At the WC level, a Zn-on-Si substitution (6-fold site) in Ni12Zr2Si7 in P-3 (sublattice concentration 1/14) (remark: doubtful: the average over energy may be far from the value at the Fermi level itself, and can even change the other way) shows a density of states within about 0.4 eV of the Fermi energy of 0.539 states/eV per atom.